{"compound": "surface reaction MoOF4_ads → MoF4_ads + O_ads on Mo(110) with 7.1 × 10¹⁴ cm⁻² of preadsorbed CH3", "system": "1.12 nm² cell", "method": "harmonic transition-state theory on optB88-vdW//rev-vdW-DF2", "remark": "the same calculation in rev-vdW-DF2 missed its lab check on clean surfaces' barriers; the layer rearranges into a higher form than its reference, and a lower one may exist; may be too fast, as any rise to the separated fragments isn't counted", "base-10 logarithm of the forward reaction rate constant in s⁻¹ at 200 °C": 9.1, "base-10 logarithm of the forward reaction rate constant in s⁻¹ at 300 °C": 9.7, "base-10 logarithm of the forward reaction rate constant in s⁻¹ at 400 °C": 10.1}
{"compound": "N2O(ads) → N2(ads) + O(ads) on Rh(111) at an O precoverage of 9.9 nm⁻²", "system": "1.01 nm² cell", "method": "harmonic transition-state theory on r²SCAN+rVV10//rev-vdW-DF2", "remark": "the same calculation in rev-vdW-DF2 missed its lab check on clean surfaces' barriers; the barrier may be far too high, as the path may not begin at the reactant's lowest pose; the layer rearranges into a higher form than its reference, and a lower one may exist; the search may have missed a lower arrangement of the layer; the slab's lower magnetic state isn't used", "base-10 logarithm of the forward reaction rate constant in s⁻¹ at 200 °C": 0.0, "base-10 logarithm of the forward reaction rate constant in s⁻¹ at 300 °C": 1.9, "base-10 logarithm of the forward reaction rate constant in s⁻¹ at 400 °C": 3.2, "log10 γ (reaction probability per gas-phase collision with the surface, no blocking by the layer, 300 °C)": -9.9}
{"compound": "CH2C(O)CCHC* + O* → CHC(O)CCHC* + OH* on Ir(100)", "method": "harmonic transition-state theory on r²SCAN+rVV10//rev-vdW-DF2", "remark": "the same calculation in rev-vdW-DF2 missed its lab check on barriers; a lower path, on which other bonds change too, may exist", "log10 of the forward reaction rate per site in s⁻¹ at unit coverages and 200 °C": 1.5, "log10 of the forward reaction rate per site in s⁻¹ at unit coverages and 300 °C": 3.6, "log10 of the forward reaction rate per site in s⁻¹ at unit coverages and 400 °C": 5.1, "log10 of the reverse rate constant in s⁻¹ at 300 °C, per site at unit coverages": -0.8}
{"compound": "the reaction SiHCH3* → SiCH3* + H* on Ni/Si-terminated NiSi(010) (axes b < a < c)", "method": "harmonic transition-state theory on r²SCAN+rVV10//rev-vdW-DF2", "remark": "the same calculation in rev-vdW-DF2 missed its lab check on barriers; no saddle was found on the path", "base-10 logarithm of the forward reaction rate constant in s⁻¹ at 200 °C": 11.7, "base-10 logarithm of the forward reaction rate constant in s⁻¹ at 300 °C": 12.0, "base-10 logarithm of the forward reaction rate constant in s⁻¹ at 400 °C": 12.3, "log10 of the reverse rate constant in s⁻¹ at 300 °C, per site at unit coverages": 10.2}
{"compound": "reaction AlH3(N(CH3)3)* → AlH3* + N(CH3)3* on Ru(0001) precovered with 3.1 Me-amd per nm²", "system": "1.59 nm² cell, Me-amd: N,N'-dimethylacetamidinate", "method": "harmonic transition-state theory on RPBE//rev-vdW-DF2", "remark": "the barrier may be too high, as the path starts above the reactants' lowest state; may be too fast, as any rise to the separated fragments isn't counted; the reactant is unbound in this method, so this means little", "base-10 logarithm of the forward reaction rate constant in s⁻¹ at 200 °C": 5.4, "base-10 logarithm of the forward reaction rate constant in s⁻¹ at 300 °C": 6.8, "base-10 logarithm of the forward reaction rate constant in s⁻¹ at 400 °C": 7.8}
{"compound": "the reaction SiH3CH3* → CH3* + SiH3* on Co/Si-terminated CoSi(100) precovered with 3.2 Me-amd per nm²", "system": "1.56 nm² cell, Me-amd: N,N'-dimethylacetamidinate", "method": "harmonic transition-state theory on rev-vdW-DF2", "remark": "this method missed its lab check on clean surfaces' barriers; it may split as it lands; the layer has a lower arrangement that the search missed", "base-10 logarithm of the forward reaction rate constant in s⁻¹ at 200 °C": -1.0, "base-10 logarithm of the forward reaction rate constant in s⁻¹ at 300 °C": 1.4, "base-10 logarithm of the forward reaction rate constant in s⁻¹ at 400 °C": 3.1}
{"compound": "the reaction AlH2(acac)* → AlH(acac)* + H* on Al/Cu-terminated θ-CuAl2(101)", "system": "acac: acetylacetonate", "method": "harmonic transition-state theory on RPBE//rev-vdW-DF2", "remark": "the surface itself rearranges", "base-10 logarithm of the forward reaction rate constant in s⁻¹ at 200 °C": 11.9, "base-10 logarithm of the forward reaction rate constant in s⁻¹ at 300 °C": 12.1, "base-10 logarithm of the forward reaction rate constant in s⁻¹ at 400 °C": 12.2, "log10 of the reverse rate constant in s⁻¹ at 300 °C, per site at unit coverages": 9.0, "log10 of the reaction probability per incident gas molecule at 300 °C": -8.6}
{"compound": "decomposition of chemisorbed or physisorbed CH2C(CH)NCCHN to surface-bound CH2C(C)NCCHN and H on Co/Si-terminated CoSi2(110)", "method": "harmonic transition-state theory on optB88-vdW//rev-vdW-DF2", "remark": "the same calculation in rev-vdW-DF2 missed its lab check on barriers", "base-10 logarithm of the forward reaction rate constant in s⁻¹ at 200 °C": -1.2, "base-10 logarithm of the forward reaction rate constant in s⁻¹ at 300 °C": 1.5, "base-10 logarithm of the forward reaction rate constant in s⁻¹ at 400 °C": 3.3, "log10 of the reverse rate constant in s⁻¹ at 300 °C, per site at unit coverages": 8.6}
{"compound": "loss of N(CH3)2 from adsorbed Al(N(CH3)2)I, giving AlI* + N(CH3)2* on Al-terminated D023-ZrAl3(110)", "method": "harmonic transition-state theory on RPBE//rev-vdW-DF2", "base-10 logarithm of the forward reaction rate constant in s⁻¹ at 200 °C": 5.2, "base-10 logarithm of the forward reaction rate constant in s⁻¹ at 300 °C": 6.6, "base-10 logarithm of the forward reaction rate constant in s⁻¹ at 400 °C": 7.7, "log10 of the reverse rate constant in s⁻¹ at 300 °C, per site at unit coverages": 7.0}
{"compound": "Si3H8(ads) → SiH3SiH2(ads) + SiH3(ads) on NbSi2(10-12) (Si termination, Br precoverage 6.5 nm⁻²)", "system": "1.53 nm² cell", "method": "harmonic transition-state theory on rev-vdW-DF2", "remark": "this method missed its lab check on clean surfaces' barriers; the surface itself rearranges; an adsorbed state may be short-lived; the layer rearranges into a higher form than its reference, and a lower one may exist; only an estimate, as no saddle converged", "base-10 logarithm of the forward reaction rate constant in s⁻¹ at 200 °C": -12.8, "base-10 logarithm of the forward reaction rate constant in s⁻¹ at 300 °C": -9.0, "base-10 logarithm of the forward reaction rate constant in s⁻¹ at 400 °C": -6.3}
{"compound": "Al(N(CH3)2)(ads) + H(ads) → Al(ads) + HN(CH3)2(ads) on NiAl(100) (Al termination)", "method": "harmonic transition-state theory on RPBE//rev-vdW-DF2", "remark": "the saddle is only one stage's, and another may be higher; DFT didn't follow the whole path", "log10 of the forward reaction rate per site in s⁻¹ at unit coverages and 200 °C": 3.5, "log10 of the forward reaction rate per site in s⁻¹ at unit coverages and 300 °C": 5.4, "log10 of the forward reaction rate per site in s⁻¹ at unit coverages and 400 °C": 6.7, "log10 of the reverse rate constant in s⁻¹ at 300 °C, per site at unit coverages": 6.2}